Calculated properties

PET-MAD-S 1.6 (machine-learned potential) gives tetragonal Al$_{2}$B$_{3}$N$_{5}$ in #119 (under biaxial strain of +1% in the (100) plane) an average volume per atom of 7.7 Å³/atom.

LDA predicts that RbCd2BO3Br2 in R32 (remark: without LO-TO splitting) has a highest optical phonon frequency at Γ of 1252 cm^-1.